Computed values

- S2 Se2 V5 (space group No. 12): HSE06 (remark: doubtful: it includes the strain energy of another functional's geometry) ΔE$_{mix}$ vs. I4/m V$_{5}$Se$_{4}$ and I4/m V$_{5}$S$_{4}$ -2.827 meV atom⁻¹